Crystal; Case; Theory; Remark; lg(k/s⁻¹) for the reaction starting from the adsorbed state, 250 °C
OH-terminated amorphous SiO2 (4.1 OH nm⁻²); "reaction O-[C3H9Si]* + SiH(NMe2)3 → O-SiH(NMe2)2* + [C3H9Si]NMe2 (SiH(NMe2)3 = tris(dimethylamino)silane) at a full inhibitor layer of (dimethylamino)trimethylsilane (bound by SiMe3(NMe2) + H* → SiC3H9* + C2H7N; 2.8 per nm²), less one molecule per cell,, 1.45 nm² supercell, gas pressure 10 Pa"; transition-state theory on HSE06-D3(BJ)//r²SCAN+rVV10; "not checked against measurements; one patch of a glass that a learned potential made; the slab has a lower form; with estimated vibrations"; -13.8